Simulation summary

With r²SCAN, we obtain for PbSnSe2 [P4/mmm] (+0.8% biaxial strain in the (001) plane) (remark: without LO-TO splitting) an ω_max(Γ) of 91 cm-1.